Simulation summary

Compound & Space group & Case & Theory & Remark & Concentration of defects at which the phonon thermal conductivity at 300 K falls by 10% [per cm³] & Concentration of defects at which the phonon thermal conductivity at 300 K falls by 50% [per cm³] \\
\hline
4H-SiC & No. 186 & carbon-site rhodium (Rh_C), 4H, C(k) site, q = -1, off-center Rh, no phonon-carrier scattering, orientational average & HSE06 (partly with r2SCAN force constants) + T-matrix and Boltzmann transport & the same calculation in r2SCAN missed its lab check on dopants that give free carriers; the defect's scattering is probably a little low; from a small supercell, whose images affect the defect strongly & 1e+18 & 2.8e+19 \\